NbRuRhSn (I-4m2) | r²SCAN | Ru quadrupolar coupling constant CQ (absolute value) 33.3 MHz | highest NQR transition frequency for Ru 9.98 MHz | principal EFG component Vzz at the Rh site -2.86 ×10²¹ V/m² | asymmetry parameter of the electric field gradient at Rh 0.00 | principal EFG component Vzz at the Sn site 5.06 ×10²¹ V/m² | asymmetry parameter of the electric field gradient at Sn 0.00
Ti5Rh3 (Im-3m) | r²SCAN | reflectivity for light of wavelength 450 nm 44 % | reflectivity for light of wavelength 550 nm 61 % | reflectivity for light of wavelength 633 nm 69 % | reflectivity for light of wavelength 650 nm 69 %
CoGeS (P21) | r²SCAN | enthalpy of formation -0.4 eV per atom
CsLiAc2S4 (Cmcm) | r2SCAN+rVV10 shifted to the HSE06 gap | threshold energy for direct absorption of 1 per micrometer 3.57 eV | theoretical absorption onset energy minus bandgap 0.51 eV | threshold energy for direct absorption of 10 per micrometer 4.25 eV | α_direct at λ = 589 nm 0.00 per μm | η_max of an ideal 0.5 μm thick solar cell (direct transitions only) 1.1 %
CsTlHgCl4 (P21/m) | r2SCAN+rVV10 | enthalpy of formation -1.4 eV per atom
Ti5MnGa2 (I4/mmm) | r²SCAN | magnetization M 0.3 μB/atom
Rb2KCrOF5 (Fmm2) | r2SCAN+U shifted to the HSE06 gap | static index of refraction (electronic only) 1.54 | electronic part of the relative permittivity (εel) 2.38 | refractive index at 589 nm 1.56 | optical birefringence (λ → ∞) 0.152 | birefringence Δn at 589 nm 0.168 | threshold energy for direct absorption of 1 per micrometer 2.71 eV
Rb3CeEr2S6 (C2/m) | r2SCAN+rVV10 | Er–S nearest-neighbor distance 2.74 Å | Ce–S nearest-neighbor distance 2.85 Å | Rb–S nearest-neighbor distance 3.25 Å